{"formula": "adsorbed SiH3 on Si-terminated CoSi2(111) carrying 5.4 pre-adsorbed Co per nm²", "case": "surface cell area 1.12 nm²", "xc": "rev-vdW-DF2", "shortest bond from adsorbate Si to surface Co [Å]": 2.29, "shortest bond from adsorbate Si to surface Si [Å]": 2.75, "shortest bond from adsorbate H to surface Co [Å]": 1.69, "longest Si-H bond length within the adsorbate [Å]": 1.64}